Simulation summary

Q: What does r2SCAN+rVV10 give for the reaction H* + H* → H2(g) (recombinative desorption) at the two atoms of one dimer (In-H and P-H) on mixed-dimer (2×4) reconstruction of otherwise bare InP(001) (surface supercell of 2.77 nm²) (remark: this method missed its lab check on barriers)?
A: The energy barrier is 1.34 eV and the reverse barrier from the adsorbed products is 1.05 eV.

Q: What does r2SCAN+rVV10 give for the reaction EtI → I* + C2H5* (EtI = iodoethane) on a-Al<sub>2</sub>O<sub>3</sub> slab with 7.2 surface OH per nm² (supercell area of 1.11 nm²) (remark: this method missed its lab check on barriers; one patch of a glass that a learned potential made; other bonds change too; the slab has a lower form)?
A: The activation barrier relative to the adsorbed state is 1.30 eV and the E<sub>TS</sub> relative to the separated reactants is 0.64 eV.

Q: What does HSE06-D3(BJ)//r2SCAN+rVV10 give for the reaction O-HfBr3* + NH3 → O-HfBr2(NH2)* + HBr (co-reactant's ligand exchange; following O-H* + HfBr4 → O-HfBr3* + HBr; the grafted Hf is bonded to one O and one OH of the surface) on OH-terminated α-cristobalite SiO<sub>2</sub>(101), 4.9 single SiOH/nm² (surface supercell of 1.63 nm²) (remark: r2SCAN+rVV10 missed its lab check on barriers)?
A: The E<sub>a</sub> from the adsorbed state is 1.90 eV, the E<sub>TS</sub> relative to separated reactants is 0.69 eV, the reverse barrier from the adsorbed products is 0.31 eV and the overall energy barrier including desorption (largest rise from any state to a later one) is 2.19 eV.

Task: estimate the optB88-vdW//r2SCAN+rVV10 result for the reaction O-H* + Mo(NMe2)4 → O-Mo(NMe2)3* + HNMe2 (Mo(NMe2)4 = tetrakis(dimethylamido)molybdenum) on a-TiO<sub>2</sub> slab with 4.1 surface OH per nm² (supercell area of 1.46 nm²) (remark: r2SCAN+rVV10 missed its lab check on barriers; a lower path may exist; an electron probably moves on adsorption; one patch of a glass that a learned potential made).
Answer: activation barrier relative to the adsorbed state 0.50 eV

Task: estimate the RPBE//r2SCAN+rVV10 result for the etch step (*Ge)SiF3 + *Ge-F → *Ge + *Ge + SiF4(g) (SiF4 leaving, with a neighbour's F; once the site has reacted with 2 F2; Ge in place of three of the site's Si neighbours) on Si(100)-(2×1) surface with every surface dimer terminated by one F per atom (cell area 1.18 nm²) (remark: r2SCAN+rVV10 missed its lab check on barriers).
Answer: reaction barrier 0.45 eV and reverse barrier from the adsorbed products 1.67 eV

Task: estimate the HSE06-D3(BJ)//r2SCAN+rVV10 with a CCSD(T) cluster correction result for the reaction Si2H6(g) → SiH3* + SiH3* (dissociative adsorption; SiH3 goes to the Si atom and SiH3 to the Sn atom) at the two atoms of one dimer (bare Si and bare Sn) on otherwise H-terminated Si(001)-(2×1) (surface supercell of 2.36 nm²) (remark: r2SCAN+rVV10 missed its lab check on barriers; one fragment hasn't reached its own site).
Answer: E<sub>a</sub> from the adsorbed state 0.48 eV, E<sub>TS</sub> relative to separated reactants -0.08 eV and E<sub>a</sub>,overall (largest energy increase from any state to a later one) 0.48 eV

Task: estimate the r2SCAN+rVV10 result for the reaction C6H15OSi* + H* → C6H16OSi at a full inhibitor layer of butyl(dimethylamino)dimethylsilane (bound by SiMe2(nBu)(NMe2) + H* → SiC6H15* + C2H7N; 2.5 per nm²) on a-HfO<sub>2</sub> slab with 6.7 surface OH per nm² (supercell area of 1.19 nm²) (remark: this method missed its lab check on layers' densities and losses; crowded by its periodic images; one patch of a glass that a learned potential made).
Answer: energy barrier 0.45 eV

Q: What does HSE06-D3(BJ)//r2SCAN+rVV10 with a CCSD(T) cluster correction give for the reaction Si2H6(g) → SiH3* + SiH3* (dissociative adsorption) at two bonded surface atoms (bare Ge and bare Ge) on H-covered Si(110) surface, apart from the reacting sites (surface supercell of 1.25 nm²) (remark: r2SCAN+rVV10 missed its lab check on barriers)?
A: The E<sub>a</sub> from the adsorbed state is 0.89 eV, the E<sub>TS</sub> relative to separated reactants is 0.44 eV, the energy barrier of the reverse step is 2.72 eV and the E<sub>a</sub>,overall (largest energy increase from any state to a later one) is 0.89 eV.

Q: What does RPBE//r2SCAN+rVV10 give for the reaction BH3(g) → BH2* + H* (dissociative adsorption) at the two atoms of one dimer (bare Si and bare Si) on clean Si(001)-2×1 with one P atom at the nearest top-layer site of the same type, not bonded to the site (surface supercell of 2.36 nm²) (remark: r2SCAN+rVV10 missed its lab check on barriers)?
A: The E<sub>a</sub> from the adsorbed state is 0.06 eV, the E<sub>TS</sub> relative to separated reactants is -1.62 eV and the energy barrier of the reverse step is 0.06 eV.

Task: estimate the rev-vdW-DF2//r2SCAN+rVV10 result for the etch step *AlCl + *Cl → AlCl2(g) (the Al is an adatom, and takes Cl from the terrace) on NiAl(110) with 6.5 Cl per nm² on its terrace (0.92 nm² cell) (remark: not checked against measurements).
Answer: reaction barrier 0.07 eV and reverse barrier from the adsorbed products 0.26 eV

Q: What does RPBE//r2SCAN+rVV10 give for the etch step (*Ge)2(*GeH)GeH + HBr(g) → (*Ge)2GeHBr + *GeH2 (HBr breaking the Ge-Ge dimer bond) on (100) germanium with a 2×1 dimer reconstruction and every dimer atom singly H-terminated (in-plane cell area of 1.28 nm²) (remark: r2SCAN+rVV10 missed its lab check on barriers; a lower path may exist)?
A: The E<sub>a</sub> (from the adsorbed state) is 1.32 eV, the TS energy relative to isolated reactants is 1.39 eV, the E<sub>a</sub> (reverse) is 1.64 eV and the overall activation barrier ΔE‡ (largest uphill difference between any state and a subsequent one) is 1.39 eV.

Q: What does ωB97M-V//r2SCAN+rVV10 give for the etch step *In + *OH + HF(g) + H2O(g) → *In-F + H2O(g) + H2O(g) (HF turning OH into H2O, with H2O as the proton's relay, with its F going to In) on amorphous InGaZnO<sub>4</sub> surface bearing 6.9 OH per square nanometre (cell area 1.16 nm²) (remark: not checked against measurements; a barrierless path may exist; a higher saddle may lie on the way; one patch of a glass that a learned potential made; the saddle covers only a later part of the step; the surface is metastable, as it has a lower form)?
A: The E<sub>a</sub> from the adsorbed state is 0.16 eV, the transition state energy with respect to the separated reactants is -1.39 eV and the overall barrier including desorption (largest rise from any state to a later one) is 1.16 eV.